{"compound": "tetragonal NbVPd6", "space_group": "P4/mmm", "method": "r2SCAN", "Bader partial charge averaged over Nb sites [e]": 1.52, "Bader partial charge averaged over V sites [e]": 1.20, "Bader partial charge averaged over Pd sites [e]": -0.45}
{"compound": "orthorhombic SrHo2CuO5", "space_group": "Pnma", "method": "r2SCAN", "formation energy from the elements [eV per atom]": -3.0}